{"formula": "HCHO on Mo(111)", "xc": "detailed balance with unit sticking on optB88-vdW//rev-vdW-DF2", "remark": "the same calculation in rev-vdW-DF2 missed its lab check on binding energies", "log10 of the desorption rate constant in s⁻¹ (200 °C)": -5.7, "log10 of the desorption rate constant in s⁻¹ (300 °C)": -1.7, "log10 of the desorption rate constant in s⁻¹ (400 °C)": 1.0}
{"formula": "CH2CHCCH adsorbed on Mo/Si-terminated tetragonal MoSi2(110)", "xc": "detailed balance with unit sticking on rev-vdW-DF2", "remark": "this method missed its lab check on binding energies", "log10 of the desorption rate constant in s⁻¹ (200 °C)": -15.7, "log10 of the desorption rate constant in s⁻¹ (300 °C)": -9.5, "log10 of the desorption rate constant in s⁻¹ (400 °C)": -5.2}
{"formula": "TiBr4 adsorbed on Si-terminated C49-TiSi2(021) (axes a < c < b)", "xc": "detailed balance with unit sticking on optB88-vdW//rev-vdW-DF2", "remark": "the same calculation in rev-vdW-DF2 missed its lab check on binding energies; some starts fell apart, so it may be short-lived", "log10 of the desorption rate constant in s⁻¹ (200 °C)": 10.1, "log10 of the desorption rate constant in s⁻¹ (300 °C)": 11.2, "log10 of the desorption rate constant in s⁻¹ (400 °C)": 11.9}
{"formula": "CO2 on Ru(10-15)", "xc": "detailed balance with unit sticking on optB88-vdW//rev-vdW-DF2", "remark": "the same calculation in rev-vdW-DF2 missed its lab check on binding energies", "log10 of the desorption rate constant in s⁻¹ (200 °C)": 4.4, "log10 of the desorption rate constant in s⁻¹ (300 °C)": 6.5, "log10 of the desorption rate constant in s⁻¹ (400 °C)": 7.9}
{"formula": "adsorbed Cl atom on Rh(211)", "xc": "detailed balance with unit sticking on rev-vdW-DF2", "remark": "this method missed its lab check on binding energies", "log10 of the desorption rate constant in s⁻¹ (200 °C)": -26.7, "log10 of the desorption rate constant in s⁻¹ (300 °C)": -19.5, "log10 of the desorption rate constant in s⁻¹ (400 °C)": -14.5}